Calculated properties

Re (rhenium) (space group P6_3/mmc), (10-11) surface, d_slab = 8.7 Å | EAM (force field) | surface formation energy 2.5 J/m^2
WRuIr2O8 (space group Cmmm), neutral O vacancy (next to 1 Ir, 1 Ru and 1 W), 24-atom cell | DFT (LDA) | electronic density of states near the Fermi level (within about 0.4 eV) 0.354 states/eV per atom